Compound	System	Method	Shortest N_ads–Cu_surf bond distance [Å]
N,N'-dimethylacetamidine adsorbed on bare Cu(111)	adsorbed as the whole molecule, 1.14 per square nanometre	rev-vdW-DF2	2.06